At the r2SCAN+SOC level, HfRuGe (P-6m2) shows an E_form of -0.59 eV/atom.

At the HSE level, Y2Si3Ge3 (C2/m) (2 + 2 superlattice) shows a V/N of 19.6 A^3/atom.

According to SCAN, BeCu2SiSe4 (Amm2) (remark: doubtful: it includes the strain energy of another functional's geometry) has an E_form of -0.41 eV/atom.

At the mTASK level, U2CuNiP4 (P-4m2) (1 + 1 superlattice) shows a D(E) averaged from about 0.4 eV below to about 0.4 eV above EF of 0.806 states/eV per atom, a DOS spin polarization near EF of 77.98 % and a largest atomic spin magnetic moment of 1.975 Bohr magnetons.

According to GGA-PBEsol, RuBC (P21/m) (2 + 2 superlattice) has a V/N of 8.7 A^3/atom.

According to rigid-ion Morse (force field), TiSiO4 (titanium orthosilicate) (I41/amd) (remark: doubtful: it relaxed to a cell whose proportions differ from the given one's by over 8%) has a V/N of 10.2 A^3/atom.

At the LDA+SOC level, U2SbAsSe2 (P21/m) (2 + 2 superlattice) shows a net spin moment of 0.53 Bohr magnetons per atom.

According to GGA-PBEsol, Co2AlGaGe2 (P21/c) (2 + 2 superlattice) has an E_form of -0.31 eV/atom.